Calculated properties

With a mean-field microkinetic model on RPBE//rev-vdW-DF2 (worse than guessing on published processes), we obtain for thermal ALD of Cu on Cu(111) from Cu(hfac)2, then Al(CH3)3 (doses: 10 Pa for 2 s then 100 Pa for 10 s, with 5 s purges, hfac: hexafluoroacetylacetonate) (remark: this model missed its lab check; the precursor already loosens a ligand as it lands; the model has no sink for the precursor's carbon, so any that stays limits growth; no growth of Cu; that may be false, as this functional puts deposition too far uphill) a net Cu growth per cycle (100 °C) of 0.00 atoms/nm² and a net Cu growth per cycle (200 °C) of 0.00 atoms/nm². With HSE06 on r2SCAN geometries, we obtain for a Zn atom (neighbours O at 1.86, 1.94 and 2.02 Å; nearest metal Zn at 2.84 Å; 2.21 Å from the defect) at an O vacancy with one H 3.5 Å away (charge 0; as H on metal; the missing O was bonded to 1 In, 1 Ga and 2 Zn; the metals nearest to the vacant site are Zn at 1.6 Å, Ga at 2.1 Å, Zn at 2.2 Å, Zn at 2.2 Å and Zn at 3.6 Å) in glassy InGaZnO4 (remark: a learned potential made the glass; this form is never the stable one in HSE06) a net s spin on the atom (in its PAW sphere) of 0.016 electrons, a net p spin on the atom (in its PAW sphere) of 0.029 electrons and a net d spin on the atom (in its PAW sphere) of 0.006 electrons. With rev-vdW-DF2 on r2SCAN+rVV10 geometries, we obtain for one He atom in TiSi2O6 with an amorphous structure (guest in the most stable position of one cell, its centre 2.98 Å from the nearest atom of the empty glass, nearest guest–host pair He–O at 2.98 Å) (remark: not checked against measurements; a learned potential made the glass) a solution energy (from the free gas, negative if bound) of -0.05 eV. Calculations on a Si dangling bond (backed by two O and one Si) near the interface of SiO2 on Si0.75Ge0.25(110) strained to Si (1.4 Å into the amorphous SiO2 from interface 1, total charge 0, reaction: Si-H + HCl → Si-Cl + H2) with HISS + transition-state theory with a kT/h prefactor (remark: one path at one site in one model; not checked against measurements) yield a log10 of the zero-point-corrected forward rate per second (at 125 °C) of -4.9 and a log10 of the zero-point-corrected forward rate per second (at 400 °C) of 2.6. Calculations on an In atom (bonded to 5 O; 2.87 Å from the defect) at an O vacancy with one H 2.6 Å away (charge -1; as H on metal; the missing O was bonded to 2 In and 1 Ga; the metals nearest to the vacant site are In at 1.4 Å, In at 1.9 Å, Ga at 2.2 Å, In at 3.4 Å and In at 3.4 Å) in In-Ga-O in the amorphous phase (In:Ga at. ratio 2:1) with LAK on r2SCAN geometries (remark: such values missed their lab check, which had only other elements; a learned potential made the glass; metals trap two of the electrons, and in HSE06 such forms are almost never as stable as charge +1) yield a quadrupole coupling C_Q of ¹¹⁵In of 285 MHz. With r²SCAN, we obtain for an In atom (bonded to 6 O; to 5 O without the defect; 2.46 Å from the defect) at interstitial H (charge +1; as a hydroxyl; nearest metals In at 2.5 Å, In at 2.6 Å, In at 2.7 Å, Ga at 2.8 Å and Ga at 2.8 Å) in In-Ga-O in the amorphous phase (In:Ga at. ratio 1:1) (remark: such values missed their lab check, which had only other elements; a learned potential made the glass; includes a lasting rearrangement of the glass; the sign means little, as η is near 1) a quadrupole coupling C_Q of ¹¹⁵In of -193 MHz and a field-gradient asymmetry η of 0.98. Calculations on gaseous GaHCl (name: chlorohydridogallium) with binary-encounter-Bethe (BEB) theory on G0W0 levels//ωB97X-D3(BJ) (remark: this method missed its lab check) yield a peak total electron-impact ionization cross section of 7.24 Å². Calculations on a free-standing 2.25 nm thick (100) film of HfN (Fm-3m) (10 atomic layers, 300 K, current along [011], by projection on atomic spheres) with r²SCAN yield a share of the ballistic conductance (layer 1 from the top, Hf/N) of 9.4 %, a share of the ballistic conductance (layer 2 from the top, Hf/N) of 11.2 %, a share of the ballistic conductance (layer 3 from the top, Hf/N) of 9.4 %, a share of the ballistic conductance (layer 4 from the top, Hf/N) of 10.2 % and a share of the ballistic conductance (layer 5 from the top, Hf/N) of 9.8 %. With HSE06 ΔSCF on r2SCAN+rVV10 geometries, we obtain for a surface Si atom (bonded to 3 N, and to N of the adsorbate; 0.4 Å above the adsorbate-free surface's top heavy atom; Si-N 1.69 to 1.82 Å, Si-adsorbate N 1.72 Å) beside reacted Hf(NMe2)4 (split into C6H17HfN3 (on N and Si), H (on N) and C2H6N (on Si)) on clean β-Si3N4(10-10) slab (0.76 nm⁻² coverage) (remark: its lab check passed, but had no case like this; other products may be lower) a core-level Si 2p3/2 binding energy (from the vacuum level of the adsorbate-free surface, calibrated to one measured line) of 108.03 eV and a core-level Si 2p3/2 binding-energy shift (relative to the substrate's own line) of 0.59 eV. Calculations on C on O's site next to interstitial Li in β-Ga2O3 (C2/m) (charge 0, spin 1/2, on the O site with 4 Ga at a mean 2.01 Å, about C1 symmetry, nucleus: Li with 3 O at 1.78 to 1.89 Å, 1 C at 2.17 Å and 2 Ga at 2.27 to 2.33 Å, part of the defect, 2.17 Å from the atom with the most spin) with HSE (remark: this charge is never the stable one) yield a principal ⁷Li hyperfine value (smallest in size) of -2.48 MHz, a principal ⁷Li hyperfine value (middle in size) of 2.53 MHz and a principal ⁷Li hyperfine value (largest in size) of -3.20 MHz. With HSE06 at r2SCAN's lattice, we obtain for C on B's site next to a vacancy of N in BN (F-43m) (charge +1, C3v symmetry) a mean distance from C to 3 N neighbours (for the defect's C) of 1.473 Å. Calculations on a platinum-for-aluminum substitution in Ti2AlC (P6_3/mmc, hexagonal) with optB86b-vdW on r2SCAN geometries (remark: not checked against measurements) yield a solution energy (against bulk Pt and bulk Al) of -0.17 eV.